DFT results

According to PBEsol, randomly placed Si atoms on Al sites in Al3Sc (space group Pm-3m) (5.8 per 100 lattice sites, or 8% of the Al sites) has a typical spacing from one silicon atom to the closest other silicon atom of 3.35 Å, a typical dNN(Si→Sc) of 2.79 Å, a typical dNN(Si→Al) of 2.84 Å, a typical spacing from one scandium atom to the closest other scandium atom of 3.97 Å, a typical dNN(Sc→Al) of 2.85 Å and a typical spacing from one aluminum atom to the closest other aluminum atom of 2.85 Å. At the PBEsol level, randomly placed Si atoms on Al sites in NiAl (space group Pm-3m) (6.1 per 100 lattice sites, or 12% of the Al sites) shows a typical spacing from one silicon atom to the closest other silicon atom of 3.64 Å, a typical dNN(Si→Al) of 2.84 Å, a typical dNN(Si→Ni) of 2.38 Å, a typical spacing from one aluminum atom to the closest other aluminum atom of 2.82 Å, a typical dNN(Al→Ni) of 2.46 Å and a typical spacing from one nickel atom to the closest other nickel atom of 2.77 Å.